Simulation summary

Compound	Symmetry	Case	Theory	Remark	Calculated band gap [eV]	experiment
Hf3SiO8	I-42m, tetragonal	-	MS-PBEl	-	4.95	-
Cr2Ir	Fd-3m	-	HSE06	-	0.00	-
CuNiO2	Pmmm, orthorhombic	+1% axial strain in the [010] direction	PBEsol	-	0.00	CuNiO2 (phase not stated): band gap 2.4 eV (sol-gel film, grain size 115 nm)
C16H4Cl4N4	P-1, triclinic	+1% biaxial strain parallel to (010), zero out-of-plane strain	PBEsol0	-	2.95	-
Li2CdSiS3Te	Cm, monoclinic	-	B3LYP	-	2.99	-
LaCuO3	Pm-3m	at 8 GPa	HSE12s	-	0.00	-
Ca2BiNbO6	C2/m	-1% uniaxial strain along [010]	HSE06	-	2.95	-
Li2ThBi2	P-3m1, trigonal	3 GPa	HSE06	-	0.55	-
C10H6Ga2F4N4	C2/m, monoclinic	+1.5% axial strain in the [001] direction	HSE06+D3(BJ)	-	4.99	-
WSn2S2Se4	P3m1, trigonal	3 GPa	HSE06	-	0.00	-
Ag2InAsS4	Fmm2, orthorhombic	-	M06-SX	doubtful: the cells may differ in a second way, such as a distortion that only some of them made, so their differences needn't come from the stated change	1.60	-
Rb2LaSbTe3S	Pm	-	HSE06	-	1.87	-
TiSb3P	Pm, monoclinic	+2% axial strain in the [010] direction	HSE06	-	0.00	-
LaCdPS	R-3m, rhombohedral	-	B3PW91	-	1.83	-
WSn2	Fddd, orthorhombic	-	SG4	-	0.00	-
ScGeBiTe4	-	freestanding sheet, biaxial strain ε∥ = +1.5%	HSEsol	-	1.16	-
Be2CuAlTe4	I-42m, tetragonal	-	MS2	-	1.77	-
La3NbO7	Cmcm	+2.4% uniaxial strain along [010], other dimensions held	HSE06	-	4.51	unstrained La3NbO7 (phase not stated): band gap 3.9 eV (powder)
Sn6NO	R-3, rhombohedral	lattice parameters set to V6NO values	vdW-DF-cx	-	0.00	-
C12Cl8N4S2	C2/m, monoclinic	2 GPa	HSE06+D3	-	0.99	-
TiHfCr	Imma, orthorhombic	-	HSE06	-	0.00	-
ScIrCoGe	F-43m, cubic	lattice parameters set to ScIrCoSn values	PBEsol+DMFT	-	0.00	-
HfMnAu6	C2/m, monoclinic	-	HISS	-	0.00	-
SrMgSi	Pnma, orthorhombic	[100] axis strained by +2%, remaining dimensions unchanged	HSE06	-	0.44	-
tetragonal Bi4Ti3O12	-	-	HSE06	-	2.88	Bi4Ti3O12 (phase not stated): band gap 2.9 eV (photocatalyst sample)
Li3AsO4	P-43n, cubic	-	HSE06	-	6.03	-
K4HF3	Pm-3m, cubic	-	HSE06	-	5.42	-
LaPo	Fm-3m, cubic	-	optB88-vdW	-	0.00	-
SrAgGe3	I4mm	-	PBEsol	-	0.00	-
AgPSe	Pnma, orthorhombic	-	HSE06	-	0.00	-
ReFe4Co4Ni	P4mm, tetragonal	-	PBEsol	-	0.00	-
La2RhIn8	P4/mmm, tetragonal	shear strain of +0.75% between the [001] and [110] directions	r2SCAN	-	0.00	-